Simulation summary

gaseous Zr(SiMe3)(OMe)3⁻, doublet, anion of: trimethoxo(trimethylsilyl)zirconium / ωB97X-D3(BJ) (remark: the ion is at best metastable) / maximum O–Zr–Si valence angle: 134 °